r2SCAN+rVV10 run on bare monoclinic HfO2(-111), ligand transfer O* + TiF4 → O-TiF3* + F*, which hands F to a top Hf atom (originally bonded to 6 O), 1.31 nm² cell finished: F-Hf distance at the transition state (a bond that the reaction forms) = 1.97 Å, Ti-O distance at the transition state (a bond that the reaction forms) = 1.79 Å, Ti-F distance at the transition state (a bond that the reaction breaks) = 2.61 Å, lower bound on the transition state's imaginary frequency = 77 cm-1